DFT results

Crystal & Space group & Case & Functional & Remark & (0/-) defect level above the top of the valence band [eV] & (0/-) defect level below the bottom of the conduction band [eV] \\
\hline
Ga$_{4}$Y$_{2}$Sr$_{6}$O$_{15}$ & C2 & Li on the Sr site (Li$_{\mathrm{Sr}}$), 2a (0, 0, 0) & r²SCAN with HSE06 band edges & further charges may be stable & 1.33 & 3.90 \\